Calculated properties

| crystal | method | remark | result |
|---|---|---|---|
| gas-phase reaction NiO → Ni + O | r2SCAN+rVV10//PBE0-D3(BJ) | not checked against measurements; a ground state's spin is unsure | Δ_rH(298 K) 416.5 kJ/mol |
| gas-phase reaction SiMe3(NEt2) + HF → SiMe2F(NEt2) + CH4 | r2SCAN-D4//PBE0-D3(BJ) | - | ΔH_rxn at 298 K -168.2 kJ/mol |
| gas-phase reaction Ge(OiPr)2 → Ge(OH)(OiPr) + propene | ωB97M(2)//PBE0-D3(BJ) | not checked against measurements | ΔH_rxn at 298 K 63.0 kJ/mol |
| gas-phase reaction Cu(OiPr) → Cu(OH) + propene | PBE0-D3(BJ) | not checked against measurements | ΔH_rxn at 298 K 69.8 kJ/mol; entropy of reaction at 298 K and 1 bar 170 J/(mol K) |